Computed values

## Tl2TeSe3 in C2/c
r²SCAN+rVV10 results
average QTAIM charge of Tl: 0.54 e
average QTAIM charge of Te: 0.82 e
average QTAIM charge of Se: -0.63 e